| Compound | Space group | Theory | Formation energy [eV atom⁻¹] |
|---|---|---|---|
| Ga3AlAs2P2 | Pmm2 | PET-OMat-S (machine-learned potential) | -0.41 |